Simulation summary

* SnInHf (Cmcm): PBEsol volume 21.7 Å³ per atom
* Ga₂InNSb₂ (Cm): PBEsol volume 23.0 Å³ per atom
* Hg₃CdSe₂STe (Cm): r2SCAN volume 29.9 Å³ per atom
* Al₂Cd₂O₅ (Ima2): r2SCAN volume 11.1 Å³ per atom